DFT results

OsAl (Pm-3m), interstitial Br, under 1 bar each of HBr and H2, if no compound forms | PBEsol on rescaled r2SCAN geometries (remark: not checked against measurements; the small cell strains the interstitial, raising its energy) | log10 of the equilibrium concentration of dissolved Br in atoms per host atom at 100 °C: -118.0 | log10 of the equilibrium concentration of dissolved Br in atoms per host atom at 400 °C: -67.9 | log10 of the equilibrium concentration of dissolved Br in atoms per host atom at 800 °C: -44.5
bixbyite In2O3, H_{i}–C_{O} center, spin-polarized, total moment 0 μB at charge state +3 and 1 μB at charge state +2, not the lowest-energy structure but a metastable one at charge state +3 | HSE06 + one-dimensional multiphonon theory (remark: it has rearranged away from the named sites; one charge is never the lowest (negative U); from an extrapolated curve; other routes probably dominate; such values missed their lab check badly, and real capture can be far faster) | direct non-radiative multiphonon capture cross-section for electrons at 300 K, defect initially in charge state +3: 2.7e-15 cm² | direct non-radiative multiphonon capture cross-section for electrons at 150 K, defect initially in charge state +3: 6.7e-15 cm² | direct non-radiative multiphonon capture cross-section for electrons at 450 K, defect initially in charge state +3: 1.5e-15 cm² | electron capture coefficient C_n at 300 K by direct multiphonon capture, initial charge state +3: 6.7e-08 cm³/s | activation energy of the electron capture cross-section near 300 K, charge state +3: -0.04 eV
clean amorphous InGaZnO4 surface, band of the antisymmetric C-H stretch of CH3 bonded to Al (4 modes per cell) at the reacting site before the step AlMe2* → AlMe* + Me* (earlier: AlMe3 monomer dissociates at its bond to Me), 1.2 nm² supercell | PBEsol (remark: not checked against measurements; one small patch, and a learned potential made the glass; rough, from few k-points) | total in-plane IR intensity per cell (both components added): 56 km/mol
amorphous indium gallium zinc oxide with an atomic ratio of In:Ga:Zn = 3:1:1, O atom (bonded to 2 In and 1 Zn; 2.71 Å from the defect) at an O vacancy holding one H (charge -1; as H on metal; the missing O was bonded to 2 In and 2 Zn; nearest metals Zn at 1.9 Å, In at 2.2 Å, In at 2.3 Å, Zn at 2.3 Å and Zn at 3.0 Å) | LAK on r2SCAN geometries (remark: such values missed their lab check; a learned potential made the glass; it may ionize in a larger cell; metals trap two of the electrons, and in HSE06 such forms are almost never as stable as charge +1) | NQCC C_Q for ¹⁷O: -2.74 MHz
mixed H/Cl-terminated Si(111) obtained by exchanging 5.2 H per nm² for Cl on the fully H-capped top Si atoms, one impact of a neutral 25 eV Ar atom, impinging along the normal, aimed 0.1 Å from the highest Si, with the line 0.10 Å from an H atom 1.5 Å over the top and 0.10 Å from an Si atom in the top level, surface at 0 K | r2SCAN molecular dynamics (remark: not checked against measurements; one trajectory, not a mean) | outgoing kinetic energy of the scattered argon projectile: 2.17 eV | percentage of initial kinetic energy retained by the reflected argon: 8.7 % | kinetic energy of the H ejected from the front: 4.68 eV | exit angle of the H ejected from the front (from the normal): 38 degrees | final polar angle of the scattered Ar atom relative to the surface normal: 6 deg | angular deflection of the scattered argon from its initial direction: 174 deg
Ru(0001)-(2×2) with 0.25 ML of O in hcp sites, O atom (in CH3O; bonded to C, and to 3 Ru of the surface) of the adsorbed product of the step MeOH → OMe* + H* (MeOH dissociates at a bond to H), θ = 0.99 nm⁻² | PBEsol ΔSCF on r2SCAN+rVV10 geometries (remark: not checked against measurements; the product may have lower forms) | core-level O 1s binding-energy shift (relative to O bonded to H and C in gaseous MeOH, after adding the adsorbate-free surface's work function): -2.22 eV
SiBrI3 adsorbed on tetragonal MoSi2(110) with mixed Mo/Si termination | optB88-vdW//rev-vdW-DF2 (remark: the same calculation in rev-vdW-DF2 missed its lab check on binding energies) | ΔG_ads (harmonic approximation, 200 °C, 10 Pa): -1.82 eV | ΔG_ads (harmonic approximation, 300 °C, 10 Pa): -1.54 eV | ΔG_ads (harmonic approximation, 400 °C, 10 Pa): -1.27 eV
the reaction CH3CH(CH3)CH3* → CH3CH(CH2)CH3* + H* on Al-terminated NiAl(100) | optB88-vdW//rev-vdW-DF2 (remark: not checked against measurements) | reaction energy with each species adsorbed separately: -0.61 eV
zinc-blende GaP (F-43m, No. 216), Ar_{i} defect | HSE06 (remark: the carriers may be the host's own; a lower state may be missing; this method missed its lab check) | highest stable charge state: 2 e | q_min (lowest stable charge state): 0.00 e
alpha-Al2O3 (R-3c, No. 167), Mo_{Al} defect, charge 0, spin 3/2, about C3 symmetry, nucleus: Al with 6 O at 1.84 to 1.97 Å, 2.84 Å from the atom with the most spin, mean of 3 alike | HSE06 (remark: the isotropic part lacks core polarization) | ²⁷Al Fermi contact coupling A_iso: 2.96 MHz | axial part b of the aluminum-27 hyperfine interaction (A∥ = A_iso + 2b): 0.71 MHz
m-ZrO2, Y_{Zr}–C_{O} center, charge 0, spin 1/2, on the O site with 3 Zr at a mean 2.09 Å, about C1 symmetry, nucleus: Y with 6 O at 2.17 to 2.36 Å and 1 C at 2.87 Å, part of the defect, 2.87 Å from the atom with the most spin | PBEsol on HSE06 geometries | Voronoi atomic spin population ρ: 0.004 electrons
amorphous indium gallium zinc oxide with an atomic ratio of In:Ga:Zn = 10:1:1, In atom (bonded to 5 O; 3.89 Å from the defect) at an O vacancy (charge +2; the missing O was bonded to 2 In and 1 Zn; nearest metals Zn at 1.7 Å, In at 2.5 Å, In at 2.6 Å, In at 3.4 Å and In at 3.5 Å) | r2SCAN (remark: not checked against measurements; a learned potential made the glass; without the cell's charged background, about 0.2 eV higher per unit of positive charge; with the core hole its sign may differ) | initial-state In 1s binding energy relative to the average for indium in the defect-free film: 0.17 eV | initial-state In 1s core-level binding energy shift relative to the same atom in the defect-free structure: -0.07 eV
gaseous RuH(OH)Cl4 | PBE0-D3(BJ)//ωB97X-V (remark: the singlet is spin-contaminated, so the true gap may be twice this; a structure keeps a stray imaginary mode; spin-contaminated; a species has a lower, rearranged form) | S–T gap (E_singlet − E_triplet): 14.6 kJ/mol
cluster of 6 Pd atoms on α-cristobalite SiO2(101) with 4.9 surface F per nm², most stable configuration found, no reaction with the surface | r2SCAN+rVV10 (remark: this method missed its lab check; includes a change of depth between the clusters) | fragmentation energy, N → 4 + 2 atoms, both fragments adsorbed: 2.97 eV
amorphous In-Ga-Zn oxide (In:Ga:Zn = 1:1:4), Zn atom (bonded to 4 O; 2.64 Å from the defect) at interstitial H (charge -1; as a hydroxyl; nearest metals Zn at 2.4 Å, Ga at 2.6 Å, Zn at 2.6 Å, Ga at 2.7 Å and Zn at 2.8 Å) | r2SCAN (remark: such values missed their lab check; a learned potential made the glass; the structure isn't a minimum in HSE06; it may ionize in a larger cell; metals trap two of the electrons, and in HSE06 such forms are almost never as stable as charge +1; includes a lasting rearrangement of the glass) | C_Q (e²qQ/h) of ⁶⁷Zn: -15.6 MHz | EFG asymmetry parameter η: 0.19
reactant complex of the gas-phase abstraction Ru(MeCp)2 + O → Ru(cyclo[C(CH2)CHCHCHCH])(MeCp) + OH, spin multiplicity 3 | ωB97M-V//ωB97X-D3(BJ) (remark: not checked against measurements) | H(298 K) − ΣH(free reactants, 298 K): -32.8 kJ/mol